DFT results

SCAN+rVV10 gives NbFeIrNi in Pmmm, #47 (-4.5% biaxial strain in (001), no Poisson relaxation) a calculated band gap of 0.00 eV.
PET-OMat-S (machine-learned potential) predicts that Sc₄PTe₄ in I4/m, #87 has a Hill shear modulus of 32.27 GPa, an aggregate Young's modulus Y (VRH) of 79.22 GPa, a c11 of 99.38 GPa, a c12 of 18.58 GPa, a c13 of 19.34 GPa and a c33 of 124.7 GPa.
MACE-MPA-0 (machine-learned potential) gives Nb3Al2Mo3 in Immm a Hill shear modulus of 67.28 GPa, an aggregate Young's modulus Y (VRH) of 181.2 GPa, a VRH Poisson's ratio of 0.347, a longitudinal wave speed c_L in a polycrystal of 6.064 km/s, a polycrystalline transverse sound velocity of 2.937 km/s and a Debye temperature from elastic constants of 385.9 K.
M06 gives epsilon-MoO₃ (-1.5% biaxial strain in (001), no Poisson relaxation) a strong optical absorption onset E_onset at 10 μm⁻¹ of 5.069 eV, a reflectivity at 589 nm of 15.85 %, a refractive index at 589 nm of 2.323, an absorption index k at 589 nm of 0.000, a refractive index at 193 nm of 3.152 and an absorption index k at 193 nm of 1.366. Experiment gives unstrained MoO3 (Pnma) a refractive index of 2.3.
r2SCAN+rVV10 gives Y₃CoTe in P2₁/m, #11 (sheared by +4.5% between the [010] and [100] axes) an electronic DOS in a window of about ±0.2 eV centered on the Fermi energy of 0.643 states/eV per atom.
DFT-r2SCAN predicts that Nb₂TiN₃ in Immm, #71 (+3% biaxial strain in (100), no Poisson relaxation) has a ⟨d_NN⟩ of 2.185 angstrom, a minimum first-shell distance around Nb of 2.244 angstrom and a maximum first-shell Nb–neighbour separation r_max of 2.268 angstrom.
r2SCAN-L gives GeTe₂ in P4₁2₁2, #92 an electron effective mass m* of 0.53 m₀.
LAK predicts that YTiZrIr₂ in I4̄m2, #119 has a calculated band gap of 0.00 eV.
PBEsol+D3(BJ) predicts that InAl₂C in P6₃/mmc, #194 has an average volume per atom of 14.3 Å³/atom.
optB88-vdW predicts that PbMn₂F₆ in P3̄1m, #162 (magnetic moments reversed on every other (0001) plane) has a maximum local spin moment of 4.606 Bohr magnetons and an energy relative to the FM-initialized state of -1.45 meV per Mn atom.
OFR2 predicts that Cr₈Ru in I4/mmm, #139 has an electronic DOS in a window of about ±0.2 eV centered on the Fermi energy of 0.945 states/eV per atom.
DFT-PBEsol gives ordered CdS₀.₆Se₀.₄ in Cm, #8 an average volume per atom of 26.1 Å³/atom.